DFT results

At the rev-vdW-DF2 level, the dissociation of adsorbed HCOOH into adsorbed CHOH and O on Ir(211) with 1.6 preadsorbed Cp ligands per nm² (A = 1.82 nm²) (remark: not checked against measurements) shows a reaction energy (each species adsorbed separately) of -0.65 eV. According to HSE06-D3(BJ)//r2SCAN+rVV10, the etch step F2(g) → F (on a further Si and its neighbour Si) + F (on the site's own Si), with the surface's Si-Si parted (the first reaction of F2 near the Si-Si chain bond of (*Si)(*SiH)SiF2; once the site has reacted with 1 HF) on H/Si(110) at a coverage of one H on every top-layer Si atom (in-plane cell area of 1.25 nm²) (remark: not checked against measurements) has a reaction energy (from the separated reactants to the product) of -5.94 eV.